{"compound": "BeSe (beryllium selenide)", "space_group": "F-43m", "system": "decohesion between adjacent (111) planes, cut between atomic planes 2.24 Å apart, with Be outermost on one side and Se on the other", "method": "r2SCAN+rVV10 on r2SCAN geometries", "remark": "not checked against measurements", "peak cohesive stress in unrelaxed cleavage, approximated by the stress at r2SCAN's peak-stress opening [GPa]": 19.4}
{"compound": "AlSb (aluminum antimonide)", "space_group": "F-43m", "system": "decohesion between adjacent (100) planes, cut between atomic planes 1.54 Å apart, with Al outermost on one side and Sb on the other", "method": "r2SCAN meta-GGA", "remark": "not checked against measurements", "critical cleavage stress σc for rigid separation [GPa]": 20.7, "opening displacement at peak traction [Å]": 0.8}